DFT results

Within HSE06, MgRu₂ZnGa₂ (P-3m1) is found to have a volume of 14 Å³ per atom.